Computed values

V₁₅CoC₈ [Cm] / r²SCAN / volume per atom 10.7 Å^3/atom